DFT results

Q: What does RPBE give for CsTiCl<sub>3</sub> (space group No. 221) (remark: not the ground state)?
A: The electronic density of states near the Fermi level (within about 0.4 eV) is 0.537 states/eV per atom, the spin polarization ratio near the Fermi energy is 99.47 % and the largest single-site spin moment (m<sub>max</sub>) is 1.638 Bohr magnetons.

Task: estimate the revPBE+D3(BJ) result for a Zn<sub>Ga</sub> center in GaAl<sub>7</sub> (space group No. 65) (site fraction 1/4).
Answer: electronic density of states near the Fermi level (within about 0.4 eV) 0.396 states/eV per atom